Computed values

r²SCAN run on rhombohedral In4Al2P3Sb2As (R3, rhombohedral), -2.25% biaxial strain in the (10-10) plane, other dimensions held finished: E_strained − E_unstrained = 13.18 meV per atom, average in-plane normal stress (+ tensile, − compressive) = -3.598 GPa
r²SCAN run on orthorhombic CSi5 (C222, orthorhombic), +4.5% biaxial strain in the (010) plane finished: E_strained − E_unstrained = 43.93 meV per atom, average in-plane normal stress (+ tensile, − compressive) = 9.028 GPa
PET-MAD-S 1.6 (machine-learned potential) run on IrN2 (P21/c), -0.75% biaxial strain in the (100) plane finished: E_strained − E_unstrained = 2.699 meV per atom, average in-plane normal stress (+ tensile, − compressive) = -6.218 GPa
PET-MAD-S 1.6+D3(BJ) (machine-learned potential) run on monoclinic YLuCl2Br4 (C2, monoclinic), -0.75% biaxial strain in the (001) plane finished: E_strained − E_unstrained = 0.456 meV per atom, average in-plane normal stress (+ tensile, − compressive) = -0.299 GPa
MACE-MPA-0 (machine-learned potential) run on tetragonal Ga2Al4P3Sb3 (P-4m2, tetragonal), -3.6% biaxial strain in the (001) plane, other dimensions held finished: E_strained − E_unstrained = 32.39 meV per atom, average in-plane normal stress (+ tensile, − compressive) = -6.212 GPa
GGA-PBEsol run on rhombohedral LaFeO3, -1% uniaxial strain along [11-20] (remark: doubtful) finished: E_strained − E_unstrained = 0.364 meV per atom, applied uniaxial stress (σ > 0 for tension) = -1.145 GPa
CHGNet 0.3.0 (machine-learned potential) run on monoclinic Fe3CoMn2 (C2/m, monoclinic), +0.8% biaxial strain in the (001) plane finished: E_strained − E_unstrained = 0.781 meV per atom, average in-plane normal stress (+ tensile, − compressive) = 1.396 GPa
EAM (force field) run on rhombohedral Co2Cu5Al (R-3m, rhombohedral), +1.5% uniaxial strain along [0001] finished: E_strained − E_unstrained = 1.526 meV per atom, applied uniaxial stress (σ > 0 for tension) = 2.641 GPa
GGA-PBEsol run on tetragonal Mn2AgAl3 (P4/mmm, tetragonal), -1.5% uniaxial strain along [001] finished: E_strained − E_unstrained = 0.445 meV per atom, applied uniaxial stress (σ > 0 for tension) = -0.729 GPa
SOGGA run on trigonal Si5Ge6C (P3m1, trigonal), -0.75% uniaxial strain along [0001] finished: E_strained − E_unstrained = 0.613 meV per atom, applied uniaxial stress (σ > 0 for tension) = -1.331 GPa
GGA-PBEsol run on hexagonal URe2, +2% uniaxial strain along [0001] (remark: doubtful) finished: E_strained − E_unstrained = 3.779 meV per atom
r²SCAN run on triclinic Ga6AlBN4As4 (P1, triclinic), +1.5% biaxial strain in the (001) plane finished: E_strained − E_unstrained = 4.840 meV per atom, average in-plane normal stress (+ tensile, − compressive) = 3.310 GPa